Calculated properties

compound	symmetry	system	theory	result
ferroelectric lithium niobate	R3c, No. 161	(11-20) surface plane, 7.8 Å film	GGA-PBE	average nearest-neighbor distance 1.879 Å; film thickness (nucleus to nucleus) 8.143 Å; minimum nearest-neighbour distance 1.767 Å
Zn2CdSSe2	P3m1, No. 156	(11-20) surface plane, 10.1 Å film	GGA-PBEsol	average nearest-neighbor distance 2.378 Å; film thickness (nucleus to nucleus) 8.518 Å; minimum nearest-neighbour distance 2.247 Å
MoTaN2	Imm2, No. 44	(100) surface plane, 5.8 Å film	GGA-PBEsol	average nearest-neighbor distance 2.056 Å; film thickness (nucleus to nucleus) 4.087 Å; minimum nearest-neighbour distance 2.002 Å
NiPdSi2	Pmc2_1, No. 26	(010) surface plane, 5.8 Å film	GGA-PBEsol	average nearest-neighbor distance 2.326 Å; film thickness (nucleus to nucleus) 4.710 Å; minimum nearest-neighbour distance 2.294 Å
MgZnS2	R3m	(11-20) surface, 5.8 Å film	GGA-PBEsol	average nearest-neighbor distance 2.302 Å; film thickness (nucleus to nucleus) 4.205 Å; minimum nearest-neighbour distance 2.238 Å
CdCl2-type nickel chloride	-	two-dimensional structure, 2 layers	rev-vdW-DF2	average nearest-neighbor distance 2.384 Å; geometric thickness (center to center of the outermost atoms) 8.343 Å; mean interlayer spacing ⟨d⟩ 5.712 Å
TiSiGe	C2/m, No. 12	(100) surface plane, 6.9 Å film	GGA-PBEsol	average nearest-neighbor distance 2.552 Å; film thickness (nucleus to nucleus) 5.198 Å; minimum nearest-neighbour distance 2.468 Å
ZnCu6	R-3m, No. 166	(11-20) surface plane, 6.4 Å film	GGA-PBEsol	average nearest-neighbor distance 2.456 Å; film thickness (nucleus to nucleus) 5.487 Å; minimum nearest-neighbour distance 2.424 Å